hybrid DFT (HSE06) gives the point defect Tc_Al in sapphire (aluminium oxide) (charge +1, spin 3/2, about C3 symmetry, nucleus: Al with 6 O at 1.82 to 2.01 Å, 2.86 Å from the atom with the most spin, mean of 3 alike) (remark: the isotropic part lacks core polarization) a ²⁷Al Fermi contact coupling A_iso of 5.23 MHz and an axial part b of the aluminum-27 hyperfine interaction (A∥ = A_iso + 2b) of 0.85 MHz. hybrid DFT (HSE06) predicts that Hf on Al's site next to S on N's site in wurtzite AlN (P63mc) (charge +1, spin 1/2, about Cs symmetry, nucleus: Al with 4 N at 1.86 to 1.96 Å, 2.83 Å from the atom with the most spin) (remark: the isotropic part lacks core polarization) has a ²⁷Al Fermi contact coupling A_iso of 21.3 MHz and an axial part b of the aluminum-27 hyperfine interaction (A∥ = A_iso + 2b) of 0.43 MHz.